Calculated properties

PBE0-D3(BJ)/SMD//B3LYP-D4 with 12 explicit outer waters predicts that the aqueous half-reaction [MoO(OH)(H2O)4]²⁺ + e⁻ ⇌ [Mo(OH)3(H2O)3]⁺ (remark: the method's mean absolute error on like measurements is 0.19 V) has a standard reduction potential vs SHE of 0.01 V. r²SCAN-D4/SMD//B3LYP-D4 with no outer waters and a literature proton hydration energy gives the aqueous half-reaction [Au(C2O4)(OH)(H2O)] + 2 e⁻ ⇌ [Au(C2O4)(OH)]²⁻ + H2O (ligand, in any protonation state: oxalate) (remark: the same calculation in ωB97M-V/SMD missed its lab check; the method's mean absolute error on like measurements is 0.26 V) a standard reduction potential vs SHE of 0.73 V.